crystal	space group	functional	result
tetragonal CaFe4Sn6	No. 121	r²SCAN	total DOS at the Fermi energy calculated with SOC 0.52 per eV per atom
tetragonal Ni12PtGa3	No. 123	r²SCAN	total DOS at the Fermi energy calculated with SOC 0.84 per eV per atom
Mn2FePt5	Cmmm	r²SCAN	total DOS at the Fermi energy calculated with SOC 0.44 per eV per atom; atomization energy per atom with SOC 5.10 eV/atom
tetragonal LaIr4Zn8	No. 139	r²SCAN	total DOS at the Fermi energy calculated with SOC 0.37 per eV per atom; atomization energy per atom with SOC 3.53 eV/atom